{"compound": "Ni2Pt2TiSi3", "space_group": "No. 3", "method": "DFT-HSE06", "remark": "doubtful: it includes the strain energy of another functional's geometry", "mixing energy relative to Ni4TiSi3 and Pt4TiSi3 in the Cmm2 structure [meV per atom]": 26.57}
{"compound": "Pd2NiZn", "space_group": "P4/mmm", "system": "Cd substituting for Zn, 1 in 8", "method": "rMS-RPBEl", "remark": "doubtful: it includes the strain energy of another functional's geometry", "substitutional energy [eV]": 0.55}
{"compound": "c-hafnium(IV) nitride", "system": "Mn atom occupying a Hf lattice site (Mn_Hf), 4.17% Mn-doped", "method": "DFT-PBEsol", "remark": "doubtful: the moment doesn't fit the electron count, so bands are partly filled on this k-mesh", "total spin moment per cell [μB]": 3.222, "maximum local spin moment [μB]": 2.866}
{"compound": "Pt2Si3", "space_group": "P63/mmc", "method": "DFT-HSE06", "DOS within ~0.4 eV of EF [states/eV per atom]": 0.230}
{"compound": "Fr2ScAgCl6", "space_group": "Fm-3m", "system": "(110) surface, 11.0 Å film", "method": "DFT-r2SCAN", "specific surface energy [J/m²]": 0.24}
{"compound": "Hf4NiSn", "space_group": "P4/mcc", "system": "Ge substituting for Sn, 1 in 4", "method": "DFT-r2SCAN", "a-axis length [Å]": 6.610, "c [Å]": 5.422, "average bond length at the dopant site (10 nearest neighbors) [Å]": 2.863, "relative change in mean atomic volume [%]": -1.931}
{"compound": "Ta2Co6B(111) slab", "space_group": "No. 225", "system": "16.9 Å thick", "method": "SOGGA", "DOS within ~0.2 eV of EF [states/eV per atom]": 0.618, "DOS spin polarization near EF [%]": -48.80, "maximum local spin moment [μB]": 0.346}
{"compound": "lanthanum diselenide(100) slab", "space_group": "No. 71", "system": "8.6 Å thick", "method": "DFT (LDA)", "CBM depth below vacuum [eV]": 4.27}